{"compound": "gas-phase reaction Fe(CO)4(PF3) → Fe(CO)3(PF3) + CO", "method": "a collision-limit estimate on CCSD(T)//PBE0-D3(BJ)", "remark": "not checked against measurements", "upper-limit estimate of log10(k∞ / s⁻¹) at T = 200 °C": -0.6, "upper-limit estimate of log10(k∞ / s⁻¹) at T = 300 °C": 2.9}